amorphous mixed oxide of indium, gallium and zinc in the atomic proportions 10:1:1, In atom (with a share of the trapped electrons; neighbours O at 2.14, 2.16, 2.21 and 2.36 Å; nearest metal In at 2.69 Å; 2.25 Å from the defect) at an O vacancy holding one H (charge -1; as H on metal; the missing O was bonded to 3 In; nearest metals In at 2.1 Å, In at 2.2 Å, In at 2.3 Å, In at 2.6 Å and In at 3.6 Å)
functional: DFT-r2SCAN
remark: such values missed their lab check, which had only other elements; a learned potential made the glass; it may ionize in a larger cell; metals trap two of the electrons, and in HSE06 such forms are almost never as stable as charge +1; the sign means little, as η is near 1
quadrupole coupling C_Q of ¹¹⁵In: -250 MHz
field-gradient asymmetry η: 0.94

F on O's site in amorphous InGaZnO4, at an O site originally bonded to In at 2.06 Å, Zn at 2.16 Å, In at 2.21 Å, In at 2.24 Å
functional: HISS
remark: a learned potential made the glass; not checked against measurements; one site in one model; includes a lasting rearrangement of the glass
transition level below conduction band (+1/-1): -1.07 eV

activated complex in the gas-phase protolytic reaction between SnCl<sub>4</sub> and HI that yields SnCl<sub>3</sub>I and HCl, on the singlet potential energy surface
functional: ωB97X-D3(BJ)
magnitude of the imaginary frequency: 731 cm-1
Cl-I distance (additional bond between the two reactants): 3.28 Å
Cl-I Mayer bond order (additional bond between the two reactants): 0.13
total Hirshfeld charge on the first reactant's atoms: -0.07 e

gallium phosphide, Ni<sub>i</sub>
functional: DD-RSH-CAM
remark: a lower state may be missing; less sure for a partly filled d or f shell; this method missed its lab check
transition level above valence band (+2/+1): 0.33 eV
transition level below conduction band (+2/+1): 1.98 eV
transition level above valence band (+1/0): 2.21 eV
transition level below conduction band (+1/0): 0.10 eV

the gas-phase reaction WO2(OiPr)2 → WO2H(OiPr) + Me2CO
functional: ωB97M-V//PBE0-D3(BJ)
remark: not checked against measurements
activation enthalpy at 298 K (one step): 173.5 kJ/mol
Gibbs energy of activation at 298 K and 1 bar (one step): 174 kJ/mol
Gibbs energy of activation at 500 K and 1 bar (one step): 173 kJ/mol
Gibbs energy of activation at 700 K and 1 bar (one step): 173 kJ/mol

MgO (bulk) (Fm-3m), etch reaction MgO(s) + 2 HCl(g) + 2 PMe3(g) → MgCl2(PMe3)2(g) + H2O(g)
functional: HSE06-D3(BJ)//r2SCAN+rVV10
remark: only r2SCAN+rVV10 has a lab check's verdict
overall reaction energy per atom removed: -0.61 eV

Mo(110) slab with a SiH adsorbate layer, simulation cell of 1.12 nm² in the surface plane
functional: rev-vdW-DF2
mean formation energy per adsorbate (14.3 per nm², against SiH4(g) and H2(g)): -1.05 eV

second transition state in the aqueous cleavage of the Si-Si bond of SiH2(SiH3)-SiH3 (a cluster model of silicon) by NH2O⁻, 3 further explicit waters, etchant at 1 mol/L, associative path; at this point: Si-Si breaks
functional: ωB97M-V/SMD//B3LYP-D4
Si-Si Wiberg bond order (bond to the leaving group): 0.05
intrinsic atomic orbital charge on the central Si: 0.80 e
intrinsic atomic orbital charge on the leaving Si: -0.29 e

amorphous Ga-Zn mixed oxide with a molar Ga-to-Zn ratio of 1:5, O atom (bonded to 1 Ga and 2 Zn at 1.82 to 1.97 Å) (the lower in coupling of 2 such), quenched, defect-free, sample ID 1
functional: r2SCAN with semicore states
remark: such values missed their lab check; a learned potential made the glass
quadrupole coupling C_Q of ¹⁷O: 5.24 MHz

surface step Sc(CH<sub>3</sub>NCH<sub>2</sub>)(ads) → Sc(ads) + CH<sub>3</sub>NCH<sub>2</sub>(ads) on Al<sub>3</sub>Sc(111) with mixed Al/Sc termination
functional: harmonic transition-state theory on r2SCAN+rVV10//rev-vdW-DF2
remark: the same calculation in rev-vdW-DF2 missed its lab check on barriers; the saddle is mainly another motion than the bond's breaking
log10 of the forward rate constant in s⁻¹ (200 °C): 1.6
log10 of the forward rate constant in s⁻¹ (300 °C): 3.5
log10 of the forward rate constant in s⁻¹ (400 °C): 4.8
log10 of the backward rate constant in s⁻¹ (300 °C, per site at unit coverages): 7.7

amorphous mixed oxide of indium, gallium and zinc in the atomic proportions 1:3:2, O atom (neighbours Zn at 1.98 Å (which has 4 O), Ga at 2.04 Å (5 O), In at 2.20 Å (5 O), Zn at 2.20 Å (5 O); 2.57 Å from the defect) at interstitial H (charge -1; as H on metal; nearest metals Zn at 1.8 Å, In at 1.8 Å, Ga at 2.6 Å, Zn at 2.9 Å and Zn at 3.0 Å)
functional: DFT-r2SCAN
remark: such values missed their lab check; a learned potential made the glass; usually not the lowest form at this charge
quadrupole coupling C_Q of ¹⁷O: -2.18 MHz
field-gradient asymmetry η: 0.79

CH<sub>3</sub>NH(a) → CH<sub>3</sub>(a) + NH(a) at the Al-terminated RuAl(100) surface
functional: RPBE//rev-vdW-DF2
remark: not checked against measurements
reaction energy (each species adsorbed separately): 0.06 eV

gas-phase Re(O)H fragmenting into ReH and atomic oxygen
functional: ωB97M-V//ωB97X-D3(BJ)
remark: not checked against measurements; includes a large, rough spin-orbit shift; a ground state's spin is unsure
bond dissociation energy at 0 K: 6.20 eV

step in which adsorbed CH<sub>2</sub>CCCHCHC and adsorbed O react to give adsorbed CHCCCHCHC and adsorbed OH on Rh(211)
functional: RPBE//rev-vdW-DF2
remark: not checked against measurements
reaction energy (each species adsorbed separately): -0.29 eV

a-HfO<sub>2</sub> with an OH site density of 6.7 sites/nm², reaction Hf(NO3)4 → Hf(NO3)3* + NO3*, surface cell area 1.19 nm², p = 10 Pa
functional: transition-state theory on HSE06-D3(BJ)//r2SCAN+rVV10
remark: r2SCAN+rVV10 missed its lab check on sticking probabilities; a higher saddle may lie on the way; a lower, reacted state exists; one patch of a glass that a learned potential made
Arrhenius activation energy of the reaction from the adsorbed state (250 °C): 0.20 eV
log10 of the rate constant of the reaction from the adsorbed state in s⁻¹ (250 °C): 11.9
log10 of the reverse rate constant in s⁻¹ (250 °C): 8.4
log10 of the forward rate per site in s⁻¹, ignoring the reverse reaction (250 °C): 4.0

oxygen vacancy with 2 incorporated hydrogen atoms near the interface of amorphous Al<sub>2</sub>O<sub>3</sub> on amorphous InGaZnO<sub>4</sub>, distance from interface 2 into the amorphous Al<sub>2</sub>O<sub>3</sub>: 2.0 Å
functional: DFT-HSE06
remark: one site in one model
net spin moment (charge state +2): 0.00 μB

amorphous mixed oxide of indium, gallium and zinc in the atomic proportions 3:1:2, O atom (bonded to 4 In and 1 Zn at 2.11 to 2.49 Å), quenched, defect-free, sample ID 6
functional: r2SCAN with semicore states
remark: such values missed their lab check; a learned potential made the glass; the sign means little, as η is near 1
quadrupole coupling C_Q of ¹⁷O: -2.09 MHz

clean silicon (001) surface with a 2×1 reconstruction, reaction BH3(g) → BH2* + H* (dissociative adsorption) at the two atoms of one dimer (bare Si and bare Si), 2.36 nm² slab cell
functional: rev-vdW-DF2//r2SCAN+rVV10
remark: not checked against measurements
adsorption energy before reaction (negative if bound): -1.95 eV
reaction energy (from the separated reactants to the product): -1.92 eV

hcp Ru(0001)–O–Ru(0001) junction with 3.5 O atoms per nm², written bottom/top, parallel close-packed rows
functional: RPBE
remark: the same calculation in r2SCAN missed its lab check; an idealized interface; the parted faces rebuild
work of separation (at the weakest cut): 3.44 J/m²

amorphous SiO<sub>2</sub> after drying, with exposed, strained Si and a free OH coverage of 1.4 per nm², reaction HfCl4 → HfCl3* + Cl* at a full inhibitor layer of aniline (bound by aniline → C6H6N* + H*; 1.4 per nm²), less one molecule per cell,, surface cell area 1.45 nm², p = 10 Pa
functional: transition-state theory on ωB97M-V//r2SCAN+rVV10
remark: not checked against measurements; one patch of a glass that a learned potential made; the slab has a lower form; with estimated vibrations
Arrhenius activation energy of the reaction from the adsorbed state (250 °C): 0.49 eV
log10 of the rate constant of the reaction from the adsorbed state in s⁻¹ (250 °C): 8.4
log10 of the reverse rate constant in s⁻¹ (250 °C): -10.1
log10 of the reaction probability per collision (250 °C): 0.0

t-phase (P42/nmc) HfO<sub>2</sub> containing 6.25 at.% Sr on a cation basis and compensating V_O on 3.12% of the O sites, with Sr successively filling adjacent cation planes parallel to (001) of the polar phase, no applied stress or strain, modeled with a Hf<sub>30</sub>Sr<sub>2</sub>O<sub>62</sub> cell
functional: DFT-HSE06
remark: the same calculation in r2SCAN+rVV10 missed its lab check; the tetragonal cell is distorted, and is tetragonal only on average
mean static permittivity (at fixed strain): 28.9
lowest principal static permittivity (at fixed strain): 24.5
middle principal static permittivity (at fixed strain): 27.7
highest principal static permittivity (at fixed strain): 34.5

Ruddlesden-Popper phase Sr<sub>4</sub>Ti<sub>3</sub>O<sub>10</sub>, (001) film at -0.5% biaxial strain, space group Cmce, the ideal Ruddlesden-Popper cell's axes a ≤ b, single domain at 0 K and fixed strain
functional: DFT (LDA)
remark: the same calculation in r2SCAN+rVV10 missed its lab check
permittivity between fields of ±1 MV/cm (normal to the film): 37.4
polarization induced by 1 MV/cm (normal to the film): 3.22 μC/cm²
energy density stored at 1 MV/cm (normal to the film): 1.61 J/cm³

CoCl<sub>2</sub>(10-14) with an extra CoCl<sub>2</sub> formula unit, reaction Co(CH3)* + Cl* + CH4(g) → Co(CH3)2* + HCl(g) at the added Co atom (originally bonded to 4 Cl), lateral cell area of 1.49 nm²
functional: r2SCAN+rVV10
remark: not checked against measurements; another spin state is close in energy
reaction energy of the ligand's uptake: 1.85 eV

molybdenum disilicide (#139), randomly located nitrogen interstitial defects (N_i), N<sub>defects</sub>/N<sub>sites</sub> = 5.8/100
functional: DFT-PBEsol
density: 6.20 g/cm³
volume change from the perfect crystal with as many sites (uncertain by 0.5 points or more): 4.0 %

CH<sub>4</sub>/Pt(111)
functional: detailed balance with unit sticking on optB88-vdW//rev-vdW-DF2
remark: the same calculation in rev-vdW-DF2 missed its lab check on binding energies
log10 of the desorption rate constant in s⁻¹ (200 °C): 11.0
log10 of the desorption rate constant in s⁻¹ (300 °C): 11.1
log10 of the desorption rate constant in s⁻¹ (400 °C): 11.2

the reaction CH3CH2CH2CH* → CH3CH2CH2C* + H* on Ni/Si-terminated NiSi(111)
functional: harmonic transition-state theory on r2SCAN+rVV10//rev-vdW-DF2
remark: the same calculation in rev-vdW-DF2 missed its lab check on barriers
log10 of the forward rate constant in s⁻¹ (200 °C): 1.9
log10 of the forward rate constant in s⁻¹ (300 °C): 3.9
log10 of the forward rate constant in s⁻¹ (400 °C): 5.3
log10 of the backward rate constant in s⁻¹ (300 °C, per site at unit coverages): 2.5

(0001) surface of β-Si<sub>3</sub>N<sub>4</sub> with NH<sub>2</sub> and NH coverages of 6.0 and 6.0 nm⁻², Cl atom (in Cl4Si2; bonded to Si; Cl-Si 2.17 Å) of the adsorbed product of the step N-H* + N-Si(SiCl3)Cl2* → (N)2Si(SiCl3)Cl* + HCl (earlier: Si2Cl6 binds at N-H and loses Cl as HCl; SiCl3 = trichlorosilyl), at a coverage of 0.67/nm²
functional: r2SCAN ΔSCF on r2SCAN+rVV10 geometries
remark: not checked against measurements; the product may have lower forms
core-level Cl 2p3/2 binding-energy shift (relative to Cl bonded to Si in gaseous Si2Cl6): -4.28 eV
initial-state part of the Cl 2p3/2 shift (relative to Cl bonded to Si in gaseous Si2Cl6): -3.21 eV
final-state (screening) part of the Cl 2p3/2 shift (relative to Cl bonded to Si in gaseous Si2Cl6): -1.07 eV

production of CH<sub>2</sub>OH⁻ plus CF<sub>3</sub> by dissociative attachment of a free electron to vapor-phase CF<sub>3</sub>CH<sub>2</sub>OH, parent molecule: 2,2,2-trifluoroethanol
functional: PBE0-D3(BJ)//ωB97X-D3(BJ)
remark: not checked against measurements
thermochemical threshold energy at 0 K: 4.29 eV

the reaction Co(acac)* + H* → Co* + Hacac* on Si-terminated CoSi2(111), Hacac: acetylacetone (enol), acac: acetylacetonate
functional: r2SCAN+rVV10//rev-vdW-DF2
remark: the same calculation in rev-vdW-DF2 missed its lab check
activation barrier from the separately adsorbed reactants: 1.01 eV

hexagonal lanthanum oxide, V<sub>O</sub>, charge -1, spin 1/2, on the O site with 6 La at a mean 2.73 Å, about C3v symmetry, nucleus: O with 4 La at 2.31 to 2.40 Å, 2.37 Å from the atom with the most spin, mean of 3 alike
functional: DD-PBE0 on HSE06 geometries
remark: this charge is never the stable one; the defect's images may have set the spin's place
isotropic ¹⁷O hyperfine coupling a: -1.09 MHz
axial ¹⁷O hyperfine coupling b (A∥ = a + 2b): -3.13 MHz
quadrupole coupling eQVzz/h of ¹⁷O: 0.98 MHz
net spin on the atom (in its Voronoi cell): 0.062 electrons

PF<sub>3</sub>-covered Mo/N-terminated β-Mo<sub>2</sub>N(001) surface, simulation cell of 1.08 nm² in the surface plane
functional: optB88-vdW//rev-vdW-DF2
remark: not checked against measurements; a forced packing, past saturation
mean adsorption energy per adsorbate (negative if bound) (6.5 per nm²): -0.97 eV

reaction of the OH⁻ anion with GeH(GeH<sub>3</sub>)(SiH<sub>3</sub>)–SiH<sub>3</sub> (model compound for SiGe) that cleaves the Ge–Si linkage in water, adduct-free direct pathway, 1 M etchant, 3 added explicit waters
functional: ωB97M-V/SMD//B3LYP-D4
remark: this method missed its lab check; ωB97M-V's barriers for Ge and SiGe are far above those from measured etch rates
gas-phase electronic part of the Gibbs energy barrier at 25 °C: 11.8 kJ/mol
continuum solvation part of the Gibbs energy barrier at 25 °C: 63.4 kJ/mol
zero-point part of the Gibbs energy barrier at 25 °C: -3.3 kJ/mol
thermal enthalpy part of the Gibbs energy barrier at 25 °C: -1.3 kJ/mol
entropic (-TΔS) part of the Gibbs energy barrier at 25 °C: 56.1 kJ/mol